When Se_O in amorphous ZrO (atomic ratio Zr:O = 33.3:66.7) (mean value for the sites sampled) is calculated with HSE06 (remark: this method failed its lab check; a learned potential made the glass), the E(+2/+1) - E_VBM is 2.82 eV, the E_CBM - E(+2/+1) is 2.39 eV, the E(+1/0) - E_VBM is 1.97 eV, the E_CBM - E(+1/0) is 3.24 eV, the E(+2/0) - E_VBM is 2.40 eV and the E_CBM - E(+2/0) is 2.81 eV. We ran r²SCAN+rVV10 on amorphous Si35Ge34Te31 (remark: a learned potential made the glass; this method failed its lab check; its conductivities tend to be low) and found that its thermal conductivity (Allen-Feldman, 300 K) is 0.195 W m⁻¹ K⁻¹ and its heat diffusivity at 300 K is 0.141 mm²/s. We ran r²SCAN+D3 on amorphous Ga–Ge–As–Se–S (10 at.% Ga, 7 at.% Ge, 19 at.% As, 55 at.% Se and 9 at.% S) (remark: a learned potential made the glass) and found that its energy of formation is -0.202 eV per atom. We ran r²SCAN+rVV10 on amorphous YSiBAlOx (Y:Si:B:Al = 35:30:20:15) (remark: a learned potential made the glass; this method failed its lab check; its conductivities tend to be low) and found that its thermal conductivity (Allen-Feldman, 300 K) is 0.738 W m⁻¹ K⁻¹ and its heat diffusivity at 300 K is 0.348 mm²/s.